Simulation summary

When the reaction H(g) → H(surface) on Ge(111)-H surface with 1.6 nm⁻² of additional adsorbed H on top of one H per top Ge atom (1.25 nm² cell) is calculated with r²SCAN+rVV10 (remark: this method missed its lab check on metals; a rebuilt layer, which a real surface needn't reach), the mean energy of reaction for building up this coverage from zero is -1.94 eV.